Calculated properties

A 2D form of Bi2PbSe4 was studied in PBE+SOC, where its electron affinity equals 5.30 eV.